Computed values

Compound; Space group; Theory; Néel point [K]; Molecular-field ordering temperature [K]; Curie-Weiss temperature θCW [K]; Magnon bandwidth [meV]
K2TlFeF6; #14; r2SCAN+U; 3.7; 5.3; -7.4; 0.66